a calculation of effective masses (r2SCAN on HSE06's structure, without spin-orbit coupling) predicts that Sr2Pb2Al2O7 [P-3m1] has an average hole effective mass of 2.20 m_0, an electron density-of-states effective mass of 0.80 m_0, an effective electron mass m<sub>n</sub>* in the direction of lowest mass of 0.43 m_0, a largest principal value of the conduction-band effective mass tensor of 0.76 m_0, a CB to CB+1 separation ΔE at the CBM k-point of 2.01 eV and a valence-band DOS effective mass of 3.60 m_0.
r2SCAN+rVV10, averaged at 300 K gives rhombohedral Bi<sub>2</sub>AgK<sub>5</sub> [R-3m] an average hole effective mass of 2.29 m_0.